Computed values

crystal; space group; system; method; remark; result
CaF2; Fm-3m; interstitial F, in its lowest form at each charge; HSE06; not checked against measurements; relaxation volume (charge 0) 7.5 Å³
fluorite-type CoSi2; -; Zr(Co) center; r²SCAN; not checked against measurements; "relaxation volume 17.6 Å³; slope of the formation energy with tensile biaxial strain in the (001) plane (minimum over orientations) -441 meV/%; slope of the formation energy with tensile biaxial strain in the (001) plane (maximum over orientations) -38 meV/%; slope of the formation energy with tensile strain under uniaxial stress along [100] (minimum over orientations) -138 meV/%; slope of the formation energy with tensile strain under uniaxial stress along [100] (maximum over orientations) 114 meV/%"
alpha-Al2O3; R-3c; F on O's site next to a vacancy of Al, in its lowest form at each charge; HSE06; not checked against measurements; "relaxation volume (charge -2, Fermi level at the valence band top) 4.8 Å³; relaxation volume (charge -2, Fermi level at the conduction band bottom) -11.7 Å³; slope of the formation energy with tensile biaxial strain in the (001) plane (charge -2, Fermi level at the valence band top) -205 meV/%; slope of the formation energy with tensile strain under uniaxial stress along [100] (charge -2, Fermi level at the valence band top, minimum over orientations) -80 meV/%; slope of the formation energy with tensile strain under uniaxial stress along [100] (charge -2, Fermi level at the valence band top, maximum over orientations) -61 meV/%"
diamond cubic Si; Fd-3m; Zn on Si's site next to a vacancy of Si, in its lowest form at each charge; HSE06; -; "relaxation volume (charge -1, Fermi level at the valence band top) -23.7 Å³; relaxation volume (charge -1, Fermi level at the conduction band bottom) -20.8 Å³; slope of the formation energy with tensile biaxial strain in the (001) plane (charge -1, Fermi level at the valence band top, minimum over orientations) 173 meV/%; slope of the formation energy with tensile biaxial strain in the (001) plane (charge -1, Fermi level at the valence band top, maximum over orientations) 200 meV/%; slope of the formation energy with tensile strain under uniaxial stress along [110] (charge -1, Fermi level at the valence band top, minimum over orientations) 16 meV/%; slope of the formation energy with tensile strain under uniaxial stress along [110] (charge -1, Fermi level at the valence band top, maximum over orientations) 146 meV/%"